Computed values

[r2SCAN meta-GGA] N on O's site in amorphous InGaZnO4 of low density (5.53 g/cm³), mean over sites (remark: a learned potential made the glass; not checked against measurements, and a related check on crystals missed; the RPA puts such levels lower in energy): (+/-) thermodynamic transition level below the conduction band edge = 0.69 eV